| Compound | Space group | Functional | min. optical phonon freq. at Γ (imag. as negative) [cm-1] |
|---|---|---|---|
| hexagonal HfS₄Ti | P-6m2 | r2SCAN+D3(BJ) | 24.90 |